- amorphous InGaZnO4, Re on Ga's site, mean over sites: r2SCAN meta-GGA (remark: the same calculation in HSE06 failed its lab check; a learned potential made the glass) (+2/+3) CTL above the VBM 1.06 eV, (+1/+2) CTL above the VBM 1.73 eV, (0/+1) CTL above the VBM 2.19 eV, (0/+2) CTL above the VBM 1.95 eV
- a-(HfO2)0.687(La2O3)0.227(SiO2)0.086: r2SCAN+rVV10 (remark: a learned potential made the glass) mass per unit volume 7.662 g/cm³, Young's modulus E 106.304 GPa, average cation coordination number 6.349, average bond length 2.247 angstrom, E_form -3.703 eV atom⁻¹
- a-As16Sb8Se76 (at.%): a learned potential density (d) 4.413 g/cm³, number density of atoms 32.509 atoms/nm³
- amorphous Ge38Ga30Te32: r2SCAN with HSE06's shift (remark: a learned potential made the glass; this method failed a lab check: Tauc gap, between like materials) theoretical Tauc gap 0.647 eV
- amorphous Ge48Te37S15: r2SCAN+rVV10 (remark: a learned potential made the glass) c_v (harmonic, 100 K) 0.209 J/g·K, c_v (harmonic, 150 K) 0.244 J/g·K, c_v (harmonic, 200 K) 0.260 J/g·K, c_v (harmonic, 250 K) 0.269 J/g·K, c_v (harmonic, 300 K) 0.274 J/g·K, c_v (harmonic, 400 K) 0.280 J/g·K
- amorphous Sb35Se35Te30: r2SCAN+rVV10 (remark: a learned potential made the glass) static relative permittivity 39.4
- amorphous Al35Si35K25Sr5 oxide: r2SCAN+rVV10 (remark: a learned potential made the glass; the cells have voids) c_v (harmonic, 100 K) 0.308 J/g·K, c_v (harmonic, 150 K) 0.444 J/g·K, c_v (harmonic, 200 K) 0.554 J/g·K, c_v (harmonic, 250 K) 0.643 J/g·K, c_v (harmonic, 300 K) 0.716 J/g·K, c_v (harmonic, 400 K) 0.823 J/g·K
- amorphous Sb42As11Se47: r2SCAN+rVV10 (remark: a learned potential made the glass; this method failed its lab check; its conductivities tend to be low) harmonic (Allen-Feldman) thermal conductivity at 600 K 0.175 W/m·K